Calculated properties

## corundum (Al₂O₃), vacancy on the O sublattice, charge +2, no free-carrier scattering, averaged over directions
r2SCAN + T-matrix and Boltzmann transport results
remark: this method missed its lab check on dopants that give free carriers; the defect's scattering is probably a little low; a lower structure may have been missed; this charge state may not be the stable one
κ_lat(300 K) at a defect concentration of 1×10¹⁷ cm⁻³: 39.5 W m⁻¹ K⁻¹
κph (T = 300 K, n_def = 1 × 10¹⁸ cm⁻³): 39.4 W m⁻¹ K⁻¹
lattice thermal conductivity κl (300 K, 1e19 defects/cm³): 38.6 W m⁻¹ K⁻¹
kph (300 K, defect conc. 1e20 cm⁻³): 32.7 W m⁻¹ K⁻¹
phonon heat conductivity for 1 × 10²¹ defects per cubic centimeter at room temperature: 17.7 W m⁻¹ K⁻¹

## substrate-free ZrO₂ film 6 cation layers thick, cut parallel to the (001) plane of the monoclinic P21/c crystal, at -1.5% biaxial strain, bare
r2SCAN+rVV10 results
remark: not checked against measurements
⟨dM–O⟩ for surface μ_2-O: 2.03 angstrom
average Bader charge of 2-fold coordinated surface O: -1.27 e
⟨dM–O⟩ for surface μ_3-O: 2.07 angstrom
average Bader charge of 3-fold coordinated surface O: -1.29 e
⟨dM–O⟩ for surface μ_4-O: 2.24 angstrom
average Bader charge of 4-fold coordinated surface O: -1.37 e

## Mo self-diffusion along the Σ5 (001) twist grain boundary in bcc Mo
r²SCAN results
remark: this method missed its lab check
Em(V_Mo) along [310]: 0.49 eV
Em(V_Mo) along [-130]: 0.49 eV
Em of the Mo self-interstitial along [310]: 0.29 eV
Em of the Mo self-interstitial along [-130]: 0.29 eV

## diamond cubic Si, Vac_Si–B_Si center, charge 0, spin 1/2, about Cs symmetry, nucleus: Si with 3 Si at 2.34 Å, with the most spin
HSE results
remark: the isotropic part lacks core polarization
²⁹Si isotropic hyperfine coupling constant: -287 MHz
A_dip(²⁹Si) (A∥ = A_iso + 2A_dip): -56.6 MHz

## NiSi (Pnma), Niᵢ
r²SCAN results
point-defect relaxation volume from a 192-site supercell calculation: 12.9 Å³
minimum interatomic distance between the defect atom and Si: 2.13 angstrom
Bader charge of the Ni defect atom: -1.21 e

## a free-standing (100) film of 8 cation layers cut from rock salt (Fm-3m) MgO, 2×2 cell, with 2 HF taken up on each face per 35 Å² cell
r2SCAN+rVV10 results
remark: not checked against measurements
layer-resolved ECoN averaged over both slab faces, cation layer 1 from the surface: 5.2
layer-resolved ECoN averaged over both slab faces, cation layer 2 from the surface: 6.0
layer-resolved ECoN averaged over both slab faces, cation layer 3 from the surface: 6.0
layer-resolved ECoN averaged over both slab faces, cation layer 4 from the surface: 6.0

## the reaction CH2C* → CH2* + C* on Mo/Si-terminated tetragonal MoSi2(110)
optB88-vdW//rev-vdW-DF2 results
remark: not checked against measurements
reaction energy at infinite separation of the adsorbed species: 0.50 eV

## glassy InGaZnO₄, O atom (bonded to 2 In, 1 Ga and 1 Zn at 1.89 to 2.30 Å), defect-free, quenched sample 1
r2SCAN with semicore states results
remark: such values missed their lab check; a learned potential made the glass
C_Q(¹⁷O): -2.78 MHz